We ran transition-state theory on HSE06-D3(BJ)//r²SCAN+rVV10 on the reaction O-H* + AlMe2(OiPr) → O-AlMe(OiPr)* + CH4 (first ligand exchange) on mixed OH- and H-terminated Ge(100)-(2×1), one of each on every dimer, OH all on one side of the dimer row (cell cross-section 1.28 nm² parallel to the surface) (remark: r2SCAN+rVV10 missed its lab check on barriers) and found that its lg(k/s⁻¹), adsorbed state → TS, at 100 °C is 1.7, its lg(k/s⁻¹), adsorbed state → TS, at 200 °C is 4.2, its lg(k/s⁻¹), adsorbed state → TS, at 300 °C is 5.8 and its lg(k/s⁻¹), adsorbed state → TS, at 400 °C is 6.9. When the etch step (*O)3Si(OH) + HF(g) + NH3(g) → (*O)2SiF(OH) + *OH + NH3(g) (HF breaking the Si-O back bond, with NH3 as the proton's relay) on amorphous SiO2 surface with 4.1 OH nm⁻² (initial first coordination shell of one Si: four O neighbors at 1.59, 1.61, 1.64, 1.65 Å, in-plane cell area 1.45 nm²) is calculated with transition-state theory on rev-vdW-DF2//r²SCAN+rVV10 (remark: r2SCAN+rVV10 missed its lab check on barriers; one patch of a glass that a learned potential made; one site of one small amorphous model; the surface is metastable, as it has a lower form), the log10 of the rate coefficient in s⁻¹ for crossing the activation barrier from the adsorbed state, 25 °C is -2.9, the log10 of the rate coefficient in s⁻¹ for crossing the activation barrier from the adsorbed state, 250 °C is 3.7 and the log10 of the rate coefficient in s⁻¹ for crossing the activation barrier from the adsorbed state, 600 °C is 7.2. When the reaction SiHCl2* → SiHCl* + Cl* (decomposition of an adsorbed fragment; the group's Cl moves to a surface Ge atom that is three or more bonds from its site, and its Si atom bonds to a surface Ge atom that is two bonds from its site) at the two atoms of one dimer (Ge-SiHCl2 and Ge-H) on (001)-(2×1) surface of Si with a Ge surface layer one atom thick, clean away from the reaction site (cell cross-section 2.36 nm² parallel to the surface) is calculated with transition-state theory on RPBE//r²SCAN+rVV10 (remark: r2SCAN+rVV10 missed its lab check on barriers; the reference surface relaxed to a lower form), the common logarithm of the reaction rate constant over the barrier (s⁻¹) at T = 400 °C is 5.8, the common logarithm of the reaction rate constant over the barrier (s⁻¹) at T = 600 °C is 7.3, the common logarithm of the reaction rate constant over the barrier (s⁻¹) at T = 800 °C is 8.3 and the common logarithm of the reaction rate constant over the barrier (s⁻¹) at T = 1000 °C is 8.9. We ran transition-state theory on HSE06-D3(BJ)//r²SCAN+rVV10 with a ωB97M-V cluster correction on the etch step (*N)2(*NH)SiCl + HF(g) + H2O(g) → (*N)2(*NH)SiF + HCl(g) + H2O(g) (HF replacing Cl, with H2O as the proton's relay) on β-Si3N4(0001) surface with 6.0 Cl atoms and 6.0 NH groups per nm² (computational cell spanning 1.50 nm² in the surface plane) (remark: r2SCAN+rVV10 missed its lab check on barriers) and found that its log₁₀[k(25 °C)/s⁻¹] for reaction from the adsorbed complex is -13.2, its log₁₀[k(250 °C)/s⁻¹] for reaction from the adsorbed complex is -2.9 and its log₁₀[k(600 °C)/s⁻¹] for reaction from the adsorbed complex is 2.4. When the etch step *AuF + *F → AuF2(g) (the Au is an adatom, and takes F from the terrace) on Au(111) with its terrace covered by 3.4 F per nm² (simulation cell with a 1.16 nm² cross-section parallel to the surface) is calculated with transition-state theory on rev-vdW-DF2//r²SCAN+rVV10 (remark: not checked against measurements; the products lie above the transition state), the log10 of the rate coefficient in s⁻¹ for crossing the activation barrier from an intermediate, 25 °C is 7.9, the log10 of the rate coefficient in s⁻¹ for crossing the activation barrier from an intermediate, 250 °C is 10.0 and the log10 of the rate coefficient in s⁻¹ for crossing the activation barrier from an intermediate, 600 °C is 11.0. When the reaction H* + H* → H2(g) (recombinative desorption) at two top atoms that face each other across a trough (Ga-H and N-H) on otherwise clean GaN(10-10) surface (cell cross-section 1.32 nm² parallel to the surface) is calculated with transition-state theory on rev-vdW-DF2//r²SCAN+rVV10 (remark: r2SCAN+rVV10 missed its lab check on barriers), the common logarithm of the reaction rate constant over the barrier (s⁻¹) at T = 700 °C is 6.7, the common logarithm of the reaction rate constant over the barrier (s⁻¹) at T = 900 °C is 7.8 and the common logarithm of the reaction rate constant over the barrier (s⁻¹) at T = 1100 °C is 8.6. We ran transition-state theory on rev-vdW-DF2//r²SCAN+rVV10 on the ligand transfer F* + GaCl3 → Cl* + GaFCl2, which hands Cl to a top In atom (originally bonded to 3 O and 3 F) on fluorine-terminated bixbyite-type In2O3(111) with a F surface density of 3.4 nm⁻² (simulation cell with a 1.78 nm² cross-section parallel to the surface) (remark: r2SCAN+rVV10 missed its lab check on barriers; a higher saddle may lie on the way; the products lie above the transition state; the reagent may bind far more strongly at the surface's O) and found that its log10 of the rate coefficient in s⁻¹ for crossing the activation barrier from the adsorbed state, 150 °C is -3.8, its log10 of the rate coefficient in s⁻¹ for crossing the activation barrier from the adsorbed state, 250 °C is -0.8 and its log10 of the rate coefficient in s⁻¹ for crossing the activation barrier from the adsorbed state, 350 °C is 1.2. We ran transition-state theory on rev-vdW-DF2//r²SCAN+rVV10 on the reaction O-H* + SbCl3 → O-SbCl2* + HCl (first ligand exchange) on hydroxylated α-Al2O3(0001) with 15.3 bridging OH/nm² (cell cross-section 1.37 nm² parallel to the surface) (remark: r2SCAN+rVV10 missed its lab check on barriers; a higher saddle may lie on the way) and found that its lg(k/s⁻¹), adsorbed state → TS, at 300 °C is 6.5 and its lg(k/s⁻¹), adsorbed state → TS, at 400 °C is 7.5. When the reaction AsH2C(CH3)3(g) → AsHC(CH3)3* + H* (dissociative adsorption; AsHC(CH3)3 goes to the Ge atom and H to the Sn atom) at the two atoms of one dimer (bare Ge and bare Sn) on clean Ge(001)-(2×1) (cell cross-section 2.56 nm² parallel to the surface) is calculated with transition-state theory on r²SCAN+rVV10 (remark: this method missed its lab check on barriers), the lg(k/s⁻¹), adsorbed state → TS, at 300 °C is 5.4, the lg(k/s⁻¹), adsorbed state → TS, at 400 °C is 6.4 and the lg(k/s⁻¹), adsorbed state → TS, at 500 °C is 7.3. When the etch step (*Si)3Si(OH) + HF(g) + H2O(g) → (*Si)3SiF + H2O(g) + H2O(g) (HF replacing OH, with H2O as the proton's relay) on OH/Si(111) at 1 ML coverage (one OH on every topmost Si) (computational cell spanning 1.15 nm² in the surface plane) is calculated with transition-state theory on HSE06-D3(BJ)//r²SCAN+rVV10 (remark: r2SCAN+rVV10 missed its lab check on barriers; a higher saddle may lie on the way; the products lie above the transition state), the log₁₀[k(25 °C)/s⁻¹] for reaction from the adsorbed complex is -5.4, the log₁₀[k(250 °C)/s⁻¹] for reaction from the adsorbed complex is 2.4 and the log₁₀[k(600 °C)/s⁻¹] for reaction from the adsorbed complex is 6.5. We ran transition-state theory on HSE06-D3(BJ)//r²SCAN+rVV10 on the ligand transfer F* + SiCl(CH3)3 → Cl* + SiF(CH3)3, which hands Cl to a top Al atom (originally bonded to 4 F and 2 O) on amorphous AlOF model (simulation cell with a 1.39 nm² cross-section parallel to the surface) (remark: r2SCAN+rVV10 missed its lab check on barriers; one site of one small amorphous model; the starting site has a lower form) and found that its log10 of the rate coefficient in s⁻¹ for crossing the activation barrier from the adsorbed state, 150 °C is -0.9, its log10 of the rate coefficient in s⁻¹ for crossing the activation barrier from the adsorbed state, 250 °C is 1.7 and its log10 of the rate coefficient in s⁻¹ for crossing the activation barrier from the adsorbed state, 350 °C is 3.4. When the ligand transfer F* + Zn(C2H5)2 → C2H5* + ZnF(C2H5), which hands C2H5 to a top Zr atom (originally bonded to 6 F) on β-ZrF4(-111) (1.80 nm² cell) is calculated with transition-state theory on r²SCAN+rVV10 (remark: this method missed its lab check on barriers; a lower path may exist; the products lie above the transition state), the log10 of the rate coefficient in s⁻¹ for crossing the activation barrier from the adsorbed state, 150 °C is 6.8, the log10 of the rate coefficient in s⁻¹ for crossing the activation barrier from the adsorbed state, 250 °C is 7.6 and the log10 of the rate coefficient in s⁻¹ for crossing the activation barrier from the adsorbed state, 350 °C is 8.2. We ran transition-state theory on RPBE//r²SCAN+rVV10 on the reaction In(CH3)2* → InCH3* + CH3* (decomposition of an adsorbed fragment; the group's CH3 moves to a surface Ga atom that is three or more bonds from its site, and its In atom bonds to a surface Ga atom that is bonded to its site) at two bonded surface atoms (Ga-CH3 and Sb-In(CH3)2) on otherwise clean GaSb(110) surface (cell cross-section 1.58 nm² parallel to the surface) (remark: r2SCAN+rVV10 missed its lab check on barriers; the surface rearranged as it relaxed) and found that its common logarithm of the reaction rate constant over the barrier (s⁻¹) at T = 400 °C is 7.9, its common logarithm of the reaction rate constant over the barrier (s⁻¹) at T = 550 °C is 9.0 and its common logarithm of the reaction rate constant over the barrier (s⁻¹) at T = 700 °C is 9.7. We ran transition-state theory on ωB97M-V//r²SCAN+rVV10 on the reaction OH* + H* → O* + H2(g) (elimination from an adsorbed fragment; the group's H leaves with the other site's H) at two neighbouring top atoms (In-OH and In-H) on otherwise H-covered InN(0001) (H on three top atoms in four, 1.30 nm² cell) (remark: not checked against measurements; the surface rearranged as it relaxed) and found that its common logarithm of the reaction rate constant over the barrier (s⁻¹) at T = 400 °C is 1.1, its common logarithm of the reaction rate constant over the barrier (s⁻¹) at T = 550 °C is 3.2 and its common logarithm of the reaction rate constant over the barrier (s⁻¹) at T = 700 °C is 4.6.